{"formula": "CaF2", "sg": "Fm-3m", "case": "neutral fluorine interstitial (F_i), 24-atom simulation cell, F-rich chemical potentials", "xc": "rSCAN", "remark": "doubtful: it includes the strain energy of another functional's geometry", "formation energy E_f [eV]": 1.15}
{"formula": "Ag6InSn", "sg": "P4/mmm", "case": "neutral silver vacancy defect (Vac_Ag) (next to 8 Ag and 4 Sn), vs. pure elements, 32 atoms/cell", "xc": "r²SCAN", "remark": "doubtful: it includes the strain energy of another functional's geometry", "formation energy E_f [eV]": 0.32}
{"formula": "Zr3WMo2N6", "sg": "P1", "case": "neutral molybdenum antisite on the zirconium site (Mo_Zr) (site 2 of 3), vs. pure elements, 36 atoms/cell", "xc": "r²SCAN", "formation energy E_f [eV]": 2.31}
{"formula": "GeBiSbTe4", "sg": "C2/m", "case": "neutral oxygen interstitial (O_i), vs. pure elements, 42 atoms/cell", "xc": "rVV10", "formation energy E_f [eV]": -0.92}
{"formula": "WRe3B8", "sg": "Cm", "case": "neutral B vacancy (site 4 of 4), 24-atom cell, from the pure elements", "xc": "MACE-MPA-0 (machine-learned potential)", "formation energy E_f [eV]": 2.36}
{"formula": "ThRu2B2", "sg": "Fddd", "case": "neutral boron interstitial (B_i), vs. pure elements, 30 atoms/cell", "xc": "SevenNet-0 (machine-learned potential)", "remark": "doubtful", "formation energy E_f [eV]": 0.89}
{"formula": "NbW2MoS8", "sg": "P3m1", "case": "neutral sulfur vacancy defect (Vac_S) (site 8 of 8), vs. pure elements, 36 atoms/cell", "xc": "PBE+D3(BJ)", "formation energy E_f [eV]": 3.39}
{"formula": "HfO2", "sg": "P42/nmc", "case": "neutral Hf interstitial, under +2.25% of biaxial strain in the (001) plane, 24-atom cell, Hf-rich", "xc": "PBE", "remark": "doubtful: it includes the strain energy of another functional's geometry", "formation energy E_f [eV]": 5.26}